[r2SCAN] beta-silicon nitride (P63/m), complex of a C dopant on a N site and an interstitial O atom, charge +1, Cs symmetry, atom: the defect's O, with 1 C and 1 Si as neighbours: largest eigenvalue of the on-site force-constant matrix (all other atoms held fixed) = 95.7 eV/Å², on-site IFC (intermediate axis, other atoms fixed) = 11.3 eV/Å², on-site force constant along the softest direction (all other atoms fixed) = 5.60 eV/Å²
[r2SCAN] monoclinic hafnium oxide (P21/c), complex of an interstitial H atom and an interstitial N atom, charge +2, C1 symmetry, atom: the defect's N, with 1 H, 2 O and 3 Hf as neighbours (remark: the structure may be metastable in r2SCAN): largest eigenvalue of the on-site force-constant matrix (all other atoms held fixed) = 53.9 eV/Å², on-site IFC (intermediate axis, other atoms fixed) = 28.7 eV/Å², on-site force constant along the softest direction (all other atoms fixed) = 24.3 eV/Å²
[r2SCAN] hafnium silicate (HfSiO4) (I41/amd), complex of a N dopant on an O site and an interstitial H atom, charge 0, C1 symmetry, atom: the defect's N, with 1 H, 1 Si and 2 Hf as neighbours: largest eigenvalue of the on-site force-constant matrix (all other atoms held fixed) = 48.1 eV/Å², on-site IFC (intermediate axis, other atoms fixed) = 37.8 eV/Å², on-site force constant along the softest direction (all other atoms fixed) = 14.1 eV/Å²
[r2SCAN] silicon (Si), complex of a substitutional Ge impurity and an interstitial H atom, charge -1, C3v symmetry, atom: the defect's H, with 1 Si as neighbours: largest eigenvalue of the on-site force-constant matrix (all other atoms held fixed) = 6.13 eV/Å², on-site IFC (intermediate axis, other atoms fixed) = 2.17 eV/Å², on-site force constant along the softest direction (all other atoms fixed) = 2.17 eV/Å², decrease in harmonic zero-point energy on replacing hydrogen with deuterium = 51 meV